Computed values

Within PBEsol, monoclinic Ti$_2$MoGeSi$_5$ [No. 8] (at the lattice parameters of MoW$_2$GeSi$_5$) is found to have an electronic density of states near the Fermi level (within about 0.2 eV) of 0.473 states/eV per atom.